Compound & System & Method & Result \\
\hline
subsurface interstitial O under the Al-terminated Al3Ti(110) surface & 1.4 O atoms/nm², most stable site up to 2.15 Å deep & rev-vdW-DF2 & vertical position of O above the clean surface's outermost atoms -2.76 Å; distance from the oxygen atom to its nearest aluminum neighbor 1.89 Å; distance from the oxygen atom to its nearest titanium neighbor 2.00 Å; q$_{Bader}$(O) -1.66 e \\
substitutional O on one Al site 5.3 Å below the Al-terminated Al$_{3}$Ta(110) surface & oxygen relaxes away from the ideal site & rev-vdW-DF2 & vertical position of O above the clean surface's outermost atoms -3.84 Å; O off-centering distance 2.10 Å; distance from the oxygen atom to its nearest aluminum neighbor 1.90 Å; distance from the oxygen atom to its nearest tantalum neighbor 2.09 Å; q$_{Bader}$(O) -1.77 e; largest host-lattice atomic displacement u$_{max}$ 0.17 Å \\